DFT results

When the recoil ejection of SiH3 from the surface of fully H-terminated Si(110) surface dosed with a further 6.4 H atoms per nm² (COM kick to SiH3 along the outward normal, 1 Si-Si bond to slab, group's Si at depth 1.36 Å from topmost atom, A_cell = 1.25 nm², T = 0 K) is calculated with DFT (r2SCAN) (remark: Bader's method divides the host's own bonds unreliably), the Bader partial charge on the recoil silicon atom before it is kicked is 1.92 e and the average QTAIM charge of the Si atoms directly bonded to it before the impulse is 1.21 e.